Calculated properties

YScInN3 (space group Imm2) by MS2 → calculated smallest direct gap 1.854 eV
Ag3BiGa2Se6 (space group I-4, tetragonal) by GGA-PBEsol → electron effective mass 0.59 m_e